Calculations on KPdH₂Cl₈ [P1̄, no. 2] with r2SCAN+rVV10 shifted to the HSE06 gap yield a 589 nm refractive index for polarization 40° off the c-axis of 2.13, a n (λ = 589 nm, E at 43° to a) of 2.38 and a 589 nm refractive index along an indicatrix axis inclined at 28° to b of 2.78.
Calculations on Bi3InS6 [P21/m] with r2SCAN+rVV10 shifted to the HSE06 gap yield a n (λ = 589 nm, E at 34° to a) of 3.45, a 589 nm refractive index for polarization 31° off the c-axis of 3.65 and a refractive index nb at 589 nm of 3.90.
With r2SCAN shifted to the HSE06 gap, we obtain for RbK₂Pb₂F₇ (rubidium potassium lead fluoride) [C2/m, no. 12] a refractive index nb at 589 nm of 1.60, a n (λ = 589 nm, E at 3° to a) of 1.60 and a refractive index n for 589 nm light polarised almost normal to the a–b plane of 1.61.
With r2SCAN+rVV10 shifted to the HSE06 gap, we obtain for Cs₂BaCl₄ (cesium barium chloride) [Pbam, no. 55] a refractive index na at 589 nm of 1.62, a refractive index nb at 589 nm of 1.62 and a refractive index at 589 nm for light polarized along c of 1.63.
With r2SCAN+rVV10 shifted to the HSE06 gap, we obtain for SrCaAg₂Sb₂ (strontium calcium silver antimonide) [P3̄m1, no. 164] a refractive index at 589 nm (E ⊥ c) of 4.65 and a refractive index at 589 nm for light polarized along c of 4.76.
With r2SCAN shifted to the HSE06 gap, we obtain for NaNdCu₂F₈ (sodium neodymium copper fluoride) [I422, no. 97] a refractive index at 589 nm (E ⊥ c) of 1.49 and a refractive index at 589 nm for light polarized along c of 1.51.
With r2SCAN+rVV10 shifted to the HSE06 gap, we obtain for GdBr2Cl [C2/m] a 589 nm refractive index for polarization 39° off the c-axis of 1.78, a refractive index nb at 589 nm of 1.81 and a n (λ = 589 nm, E at 18° to a) of 1.84.
With r2SCAN+rVV10 shifted to the HSE06 gap, we obtain for SrSe3 [Aea2] a refractive index na at 589 nm of 2.67, a refractive index nb at 589 nm of 3.09 and a refractive index at 589 nm for light polarized along c of 3.03.
With r2SCAN shifted to the HSE06 gap, we obtain for AcMgPuO₆ (actinium magnesium plutonium oxide) [P312, no. 149] a refractive index at 589 nm (E ⊥ c) of 2.26 and a refractive index at 589 nm for light polarized along c of 2.22.
With r2SCAN shifted to the HSE06 gap, we obtain for KSr₂OsO₅ (potassium strontium osmium oxide) [Immm, no. 71] a refractive index na at 589 nm of 2.78, a refractive index nb at 589 nm of 2.10 and a refractive index at 589 nm for light polarized along c of 2.16.
Calculations on Li4IBrCl2 [Pmn21] with r2SCAN+rVV10 shifted to the HSE06 gap yield a refractive index na at 589 nm of 1.71, a refractive index nb at 589 nm of 1.72 and a refractive index at 589 nm for light polarized along c of 1.72.
With r2SCAN shifted to the HSE06 gap, we obtain for K₂Pb(BO₃)₂ [R3̄m, no. 166] a refractive index at 589 nm (E ⊥ c) of 1.85 and a refractive index at 589 nm for light polarized along c of 1.74.
Calculations on Ca6S5 [C2/m] with r2SCAN+rVV10 shifted to the HSE06 gap yield a refractive index at 589 nm for light polarized almost perpendicular to the bc plane of 2.16, a refractive index nb at 589 nm of 2.41 and a 589 nm refractive index for polarization 5° off the c-axis of 2.54.
Calculations on C₁₁H₁₃ClN₂O₅S [P1̄, no. 2] with r2SCAN+rVV10 shifted to the HSE06 gap yield a 589 nm refractive index for polarization 51° off the c-axis of 1.60, a n (λ = 589 nm, E at 43° to a) of 1.81 and a 589 nm refractive index along an indicatrix axis inclined at 45° to b of 1.89.
With r2SCAN+rVV10 shifted to the HSE06 gap, we obtain for Cs7O2Br3 [I4/mmm] a refractive index at 589 nm (E ⊥ c) of 1.72 and a refractive index at 589 nm for light polarized along c of 1.80.
Calculations on Ba₅Zn₂(BO₃)₄F₂ [C2/c, no. 15] with r2SCAN shifted to the HSE06 gap yield a refractive index nb at 589 nm of 1.72, a 589 nm refractive index for polarization 15° off the c-axis of 1.73 and a n (λ = 589 nm, E at 31° to a) of 1.74.